SCAN+rVV10 gives a Bi-for-Te substitution (site 2 of 3) in orthorhombic Se1 Te2 Zn3 (space group Pmm2) (1 of 8 replaced) (remark: doubtful) a net spin magnetic moment per cell of 0.054 μB and a largest atomic spin magnetic moment of 0.010 μB. PBEsol+U predicts that a Sr-for-Sc substitution in hexagonal delafossite ScCuO2 (1 of 8 replaced) has a net spin magnetic moment per cell of 1 μB and a largest atomic spin magnetic moment of 0.102 μB. GGA-PBEsol predicts that a Pt-for-Si substitution (site 1 of 2) in orthorhombic silica (space group P2_12_12_1) (x_Pt = 6.25%) has a net spin magnetic moment per cell of 2 μB and a largest atomic spin magnetic moment of 0.742 μB. r²SCAN predicts that a Cr-for-Ge substitution in cubic nickel germanate (space group Fd-3m) (1 of 4 replaced) has a net spin magnetic moment per cell of 18 μB. r²SCAN gives a Ge-for-Ta substitution in 6H-Ba4Ta2O9 (space group P6_3/m) (1 of 4 replaced) a net spin magnetic moment per cell of 1 μB and a largest atomic spin magnetic moment of 0.230 μB. r2SCAN+rVV10 gives a Co-for-Sn substitution in rhombohedral Sb2 Sn1 Te4 (space group R-3m) (1 of 4 replaced) (remark: doubtful: the moment doesn't fit the electron count, so bands are partly filled on this k-mesh) a net spin magnetic moment per cell of 2.405 μB and a largest atomic spin magnetic moment of 1.973 μB. r2SCAN+rVV10 predicts that K substituting for Ba in Ba2V2O7 (space group C2/m) (1 in 6) has a net spin magnetic moment per cell of 1 μB and a largest atomic spin magnetic moment of 0.120 μB. MS-PBEl predicts that a Br-for-S substitution (site 6 of 7) in a sheet of ordered HfS1.4Se0.6 (1 of 14 replaced) (remark: doubtful) has a net spin magnetic moment per cell of 0.333 μB and a largest atomic spin magnetic moment of 0.055 μB. r2SCAN+D3(BJ)-ATM gives a neutral Cd vacancy in K4CdBr6 (space group R-3c) (44-atom cell) a net spin magnetic moment per cell of 2 μB and a largest atomic spin magnetic moment of 0.204 μB. r2SCAN+D3(BJ) predicts that a neutral In monovacancy (site 1 of 7) in trigonal Ga1 In7 Se5 Te3 (space group P3m1) (48 atoms/cell) (remark: doubtful) has a net spin magnetic moment per cell of 0.367 μB and a largest atomic spin magnetic moment of 0.041 μB. r2SCAN+D4 predicts that a Sb-for-Te substitution in tetragonal K1 Te2 Tl1 (space group I4/mcm) (1 of 16 replaced) has a net spin magnetic moment per cell of 1 μB and a largest atomic spin magnetic moment of 0.437 μB. BEEF-vdW predicts that Co substituting for Hg in beta-HgS (space group F-43m) (1 in 16) has a net spin magnetic moment per cell of 2.926 μB and a largest atomic spin magnetic moment of 2.214 μB. BEEF-vdW gives an Ir-for-Fe substitution in tetragonal Al1 Fe2 Mn1 (space group I4/mmm) (1 of 16 replaced) (remark: doubtful) a net spin magnetic moment per cell of 0.001 μB and a largest atomic spin magnetic moment of 2.298 μB. r2SCAN+rVV10 gives Fe substituting for Sn in SnGeSi2O8 (space group P2) (1 in 4) a net spin magnetic moment per cell of 4 μB and a largest atomic spin magnetic moment of 3.092 μB. r²SCAN gives an Ag-for-Mo substitution (site 1 of 2) in beta′-molybdenum trioxide (1 of 8 replaced) a net spin magnetic moment per cell of 3 μB and a largest atomic spin magnetic moment of 1.196 μB. TPSS predicts that a Fe-for-Ge substitution (3-fold site) in rhombohedral Ge2 N4 Zr1 (space group R3m) (1 of 8 replaced) has a net spin magnetic moment per cell of 3.999 μB and a largest atomic spin magnetic moment of 3.140 μB.